Calculated properties

We ran MGGAC on neutral Y_In (site 2 of 2) in rhombohedral CsYIn2Br6 [R3] (30-atom cell) and found that its net spin moment of the cell is 2.004 μB and its largest spin moment on one atom is 0.636 μB.
We ran rev-vdW-DF2 on Co_Ag in monoclinic AgC4N3 [Cm] (1 in 4) (remark: doubtful: it relaxed to a cell whose proportions differ from the given one's by over 8%) and found that its net spin moment of the cell is 2 μB and its largest spin moment on one atom is 1.805 μB.
We ran r²SCAN on W_Nb in rhombohedral Cr2TaNbC4 [R-3m] (1 in 4) (remark: doubtful: the cells may differ in a second way, such as a distortion that only some of them made, so their differences needn't come from the stated change) and found that its net spin moment of the cell is 16.95 μB.
We ran r2SCAN+D3(BJ)-ATM on K_Cs in tetragonal Cs2MoCl4Br2 [I4/mmm] (1 in 8) and found that its net spin moment of the cell is 8 μB and its largest spin moment on one atom is 1.495 μB.